First-principles data

When the gas-phase dissociative ionization e⁻ + RhF2(NH2) → RhF(NH2) + F⁺ + 2 e⁻ is calculated with ωB97M-V//ωB97X-D3(BJ) (remark: not checked against measurements; a ground state's spin is unsure), the E_th (thermochemical, 0 K) is 20.85 eV.

When the gas-phase dissociative ionization e⁻ + n-Si4H10 → SiH3SiH2SiH2⁺ + SiH3 + 2 e⁻ (parent molecule: tetrasilane) is calculated with r2SCAN-D4//ωB97X-D3(BJ) (remark: not checked against measurements), the E_th (thermochemical, 0 K) is 9.89 eV.

We ran PBE0-D3(BJ)//ωB97X-D3(BJ) on the gas-phase ion-pair formation e⁻ + MoCl(OH) → Mo(OH)⁺ + Cl⁻ + e⁻ (remark: not checked against measurements) and found that its E_th (thermochemical, 0 K) is 8.26 eV.

We ran CCSD(T)//ωB97X-D3(BJ) on the gas-phase dissociative electron attachment e⁻ + GaH3(SMe2) → GaH3⁻ + Me2S (remark: not checked against measurements) and found that its E_th (thermochemical, 0 K) is 0.44 eV.